Crystal, Symmetry, Theory, Computed electronic band gap [eV]
MgGa12Al6, R-3, r2SCAN, 0.00
Sr2MnAlTe5, Cmc21, HSE06, 0.00